Calculated properties

wurtzite aluminum nitride in P6_3mc, #186, Zn(Al)–Zn(Al) complex, charge +1, spin 3/2, about Cs symmetry, nucleus: Al with 4 N at 1.88 to 1.89 Å, 3.73 Å from the atom with the most spin, mean of 2 alike | HSE06 | quadrupole coupling eQVzz/h of ²⁷Al: -2.28 MHz | field-gradient asymmetry η: 0.24 | net spin on the atom (in its Voronoi cell): 0.001 electrons | net s spin on the atom (in its PAW sphere): -0.002 electrons | net p spin on the atom (in its PAW sphere): 0.001 electrons | net d spin on the atom (in its PAW sphere): 0.004 electrons